Calculated properties

- O vacancy holding one H in amorphous Ga-Zn oxide (Ga:Zn = 1:1), Ga–H–Zn bridge in charge state +1, Ga–H 1.62 Å, H–Zn 1.94 Å, min. H···O separation 2.85 Å: DFT (r2SCAN) (remark: a learned potential made the glass; this method's wavenumbers just missed their lab check) highest harmonic wavenumber of H 1661 cm-1, Bader charge of H -0.43 e
- gaseous SnF4(C2H4), name: (ethylene)tetrafluorotin: ωB97X-D3(BJ) Sn-F distance (center to ligand) 1.896 Å, shortest Sn-C distance (center to ligand) 2.823 Å, longest Sn-C distance (center to ligand) 2.829 Å, smallest C2H4-Sn-F angle 76 degrees, largest C2H4-Sn-F angle 176 degrees, smallest F-Sn-F angle 100 degrees
- gas-phase reaction P(tBu)3 → PH(tBu)2 + Me2C=CH2: transition-state theory on ωB97M-V//PBE0-D3(BJ) (remark: not checked against measurements) log10 of the high-pressure rate constant in s⁻¹ (200 °C) -17.8, log10 of the high-pressure rate constant in s⁻¹ (300 °C) -12.2, log10 of the high-pressure rate constant in s⁻¹ (400 °C) -8.2
- Si(111) with a full monolayer of H in on-top sites, band of the bend of SiH bonded to three Si (10 modes per cell) at the reacting site before the step Si-H* + SiMe3(NMe2) → Si-SiMe3* + HNMe2, slab model with a cell area of 1.2 nm²: rev-vdW-DF2 harmonic wavenumber (intensity-weighted mean) 601 cm-1
- tBuCOOH adsorbed on bare β-Mo2N(001), associative (non-dissociative) adsorption at 0.69 nm⁻²: r2SCAN+rVV10 (remark: the surface is metastable, as it has a lower form) shortest bond from adsorbate C to surface Mo 2.25 Å, shortest bond from adsorbate O to surface Mo 2.03 Å, largest change in C-O bond length on adsorption 0.207 Å, largest change in C-C bond length on adsorption 0.029 Å, largest change in C-H bond length on adsorption 0.011 Å
- a-InGaZnO4 with OH coverage of 6.9 nm⁻², F atom (bonded to In of the surface; F-surface In 2.15 Å) of reacted ClF3 (split into ClF2O (with O from the slab, on In) and F (on In)), at a coverage of 0.86/nm²: HSE06 ΔSCF on r2SCAN+rVV10 geometries (remark: not checked against measurements; one small patch, and a learned potential made the glass; the surface is metastable, as it has a lower form; other products may be lower) core-level F 1s binding-energy shift (relative to F bonded to Cl in gaseous ClF3, the mean over its unlike such atoms) -4.95 eV
- non-crystalline In–Ga–Zn oxide with [In]:[Ga]:[Zn] = 3:1:1, Zn atom (bonded to 4 O at 1.95 to 2.15 Å), sample 4, generated by quenching, no defect introduced: LAK on r2SCAN geometries (remark: such values missed their lab check; a learned potential made the glass) quadrupole coupling C_Q of ⁶⁷Zn 27.3 MHz
- baddeleyite-type hafnia, oxygen self-interstitial, lowest formation energy configuration for each q: hybrid DFT (HSE06) (remark: not checked against measurements) change in formation energy at a hydrostatic volume change of -1.5% (charge -2, Fermi level at the valence band top) 71 meV, change in formation energy at a hydrostatic volume change of +1.5% (charge -2, Fermi level at the valence band top) -30 meV, change in formation energy at -2% biaxial strain in the (001) plane (charge -2, Fermi level at the valence band top) 86 meV, change in formation energy at +2% biaxial strain in the (001) plane (charge -2, Fermi level at the valence band top) 24 meV, change in formation energy at -1% strain under uniaxial stress along [100] (charge -2, Fermi level at the valence band top) 9 meV, change in formation energy at +1% strain under uniaxial stress along [100] (charge -2, Fermi level at the valence band top) 3 meV